According to DFT (PBEsol), the band of the Si-O stretch of O bonded to Ru and Si (one mode per cell) at the reacting site before the step O-Ru(EtCp)* + N2H4 → O-Ru(NHNH2)* + EtCpH (earlier: Ru(EtCp)(dmpd) binds at O-H and loses dmpd as Hdmpd; dmpd = 2,4-dimethylpentadienyl) on α-cristobalite SiO2(101) surface with 4.9 single silanol groups per nm² (1.6 nm² surface cell) (remark: not checked against measurements; another conformer than in r2SCAN+rVV10) has an out-of-plane IR intensity per cell of 100 km/mol. According to RPBE//rev-vdW-DF2, cyclo[CCCHCH(O)CH]* → CHCCCHCHO* on Rh(100) (remark: not checked against measurements) has a Δ_rE for separately adsorbed species of -0.70 eV.